HF on the (321) surface of molybdenum
functional: RPBE//rev-vdW-DF2
remark: the same calculation in rev-vdW-DF2 missed its lab check on binding energies
ΔG_ads (harmonic approximation, 200 °C, 10 Pa): 0.71 eV
ΔG_ads (harmonic approximation, 300 °C, 10 Pa): 0.92 eV
ΔG_ads (harmonic approximation, 400 °C, 10 Pa): 1.12 eV

Al(CH3)F2 on the (0001) surface of ruthenium
functional: r2SCAN+rVV10//rev-vdW-DF2
remark: the same calculation in rev-vdW-DF2 missed its lab check on binding energies; some starts fell apart, so it may be short-lived
ΔG_ads (harmonic approximation, 200 °C, 10 Pa): -0.54 eV
ΔG_ads (harmonic approximation, 300 °C, 10 Pa): -0.28 eV
ΔG_ads (harmonic approximation, 400 °C, 10 Pa): -0.02 eV

CH3F adsorbed on Si-terminated tetragonal MoSi2(112)
functional: rev-vdW-DF2
remark: this method missed its lab check on binding energies
ΔG_ads (harmonic approximation, 200 °C, 10 Pa): 0.75 eV
ΔG_ads (harmonic approximation, 300 °C, 10 Pa): 0.94 eV
ΔG_ads (harmonic approximation, 400 °C, 10 Pa): 1.13 eV

Al(CH3)2Cl on the (111) surface of rhodium
functional: RPBE//rev-vdW-DF2
remark: the same calculation in rev-vdW-DF2 missed its lab check on binding energies; some starts fell apart, so it may be short-lived
ΔG_ads (harmonic approximation, 200 °C, 10 Pa): 0.72 eV
ΔG_ads (harmonic approximation, 300 °C, 10 Pa): 1.00 eV
ΔG_ads (harmonic approximation, 400 °C, 10 Pa): 1.27 eV

Al(N(CH3)2)2Cp(ads) on aluminum/nickel-terminated NiAl(110)
functional: rev-vdW-DF2
remark: this method missed its lab check on binding energies
ΔG_ads (harmonic approximation, 200 °C, 10 Pa): -0.79 eV
ΔG_ads (harmonic approximation, 300 °C, 10 Pa): -0.45 eV
ΔG_ads (harmonic approximation, 400 °C, 10 Pa): -0.12 eV

adsorbed Si3H8 on Si-terminated C54-TiSi2(111)
functional: rev-vdW-DF2
remark: this method missed its lab check on binding energies; some starts fell apart, so it may be short-lived
ΔG_ads (harmonic approximation, 200 °C, 10 Pa): 0.54 eV
ΔG_ads (harmonic approximation, 300 °C, 10 Pa): 0.83 eV
ΔG_ads (harmonic approximation, 400 °C, 10 Pa): 1.11 eV

SiO on the (211) surface of iridium
functional: RPBE//rev-vdW-DF2
remark: the same calculation in rev-vdW-DF2 missed its lab check on binding energies
ΔG_ads (harmonic approximation, 200 °C, 10 Pa): -2.07 eV
ΔG_ads (harmonic approximation, 300 °C, 10 Pa): -1.82 eV
ΔG_ads (harmonic approximation, 400 °C, 10 Pa): -1.57 eV

C2H2 adsorbed on the Si-terminated TiSi(210) surface (b < c < a)
functional: optB88-vdW//rev-vdW-DF2
remark: the same calculation in rev-vdW-DF2 missed its lab check on binding energies
ΔG_ads (harmonic approximation, 200 °C, 10 Pa): -1.18 eV
ΔG_ads (harmonic approximation, 300 °C, 10 Pa): -0.92 eV
ΔG_ads (harmonic approximation, 400 °C, 10 Pa): -0.66 eV

H2 adsorbed on Ru/Si-terminated CsCl-type RuSi(110)
functional: optB88-vdW//rev-vdW-DF2
remark: the same calculation in rev-vdW-DF2 missed its lab check on binding energies
ΔG_ads (harmonic approximation, 200 °C, 10 Pa): 0.72 eV
ΔG_ads (harmonic approximation, 300 °C, 10 Pa): 0.92 eV
ΔG_ads (harmonic approximation, 400 °C, 10 Pa): 1.12 eV

adsorbed O2 on Al/Ir-terminated IrAl(110)
functional: optB88-vdW//rev-vdW-DF2
remark: the same calculation in rev-vdW-DF2 missed its lab check on binding energies; some starts fell apart, so it may be short-lived
ΔG_ads (harmonic approximation, 200 °C, 10 Pa): -0.17 eV
ΔG_ads (harmonic approximation, 300 °C, 10 Pa): 0.07 eV
ΔG_ads (harmonic approximation, 400 °C, 10 Pa): 0.32 eV